Calculated properties

r2SCAN+rVV10 gives KTlCdBr$_{4}$ (potassium thallium cadmium bromide) in P2$_{1}$/m a Cd 4d-band center vs. VBM (occupied states) of -7.17 eV, a 4p-projected electron count per Br site in the occupied bands of 5.6 and a Br 4p-band center vs. VBM (occupied states) of -1.23 eV.
r²SCAN gives FeCoB$_{2}$ (iron cobalt boride) in Pmn2$_{1}$ a K$_{0}$ of 263 GPa.
r²SCAN gives Ca2Ag2Sn in C2/c a principal component of the electric field gradient at the calcium site of 0.67 ×10²¹ V/m², an EFG asymmetry (Ca) of 0.97, a magnitude of C$_{Q}$(Ca) of 0.666 MHz, a max. NQR freq. (Ca) of 0.128 MHz, a principal component of the electric field gradient at the silver site of 16.2 ×10²¹ V/m² and an EFG asymmetry (Ag) of 0.16.
r²SCAN predicts that intermetallic BaPt in P6$_{3}$/mmc has a colour parameter L* of 63, a CIELAB a* of 3, a colour coordinate b* of -5 and a chroma C* of 6.
r²SCAN gives intermetallic Ba$_{2}$Sn$_{7}$ in R$\bar{3}$m an ε′(633 nm) of -20 and an imaginary part of the dielectric constant at a wavelength of 633 nm of 19.
r2SCAN+U shifted to the HSE06 gap predicts that Sr$_{6}$Fe$_{5}$O$_{15}$ (strontium iron oxide) in P1 has a refractive index in the long-wavelength limit of 2.20, an optical permittivity ε$_{opt}$ of 4.86, a 589 nm refractive index of 2.33, a long-wavelength birefringence of 0.249, a birefringence at 589 nm of 0.462 and a photon energy at which the direct absorption coefficient reaches 1 μm⁻¹ of 1.93 eV.
r2SCAN+U predicts that RaMnPO$_{4}$F$_{2}$ in P2$_{1}$/c has a 2p-projected electron count per F site in the occupied bands of 5.7 and a F 2p-band center vs. VBM (occupied states) of -3.84 eV.
r2SCAN+rVV10 predicts that Rb$_{3}$NaAg$_{2}$As$_{2}$ (rubidium sodium silver arsenide) in Pm has an energy offset between the first and second valence bands of 0.14 eV.